Calculated properties

Calculations on monoclinic La3Ni4Si2 in C2/m, No. 12 with hybrid DFT (HSE06) (remark: doubtful: it includes the strain energy of another functional's geometry) yield a ΔHf of -0.60 eV atom⁻¹.
With DFT (r2SCAN), we obtain for the (11-20) facet of hexagonal KScO2 in P63/mmc, No. 194 (4.8 Å film) an ionisation energy of 3.57 eV.
Calculations on the Bi_Te defect in 2H-tungsten(IV) telluride in P63/mmc, No. 194 (1 in 16) with optB88-vdW yield a ΔE_sub of 1.61 eV.
Calculations on Hf substituting for Cu in Ba2CuO3 in Immm (1 in 5) with SevenNet-l3i5 (machine-learned potential) yield a ΔE_sub of -4.95 eV.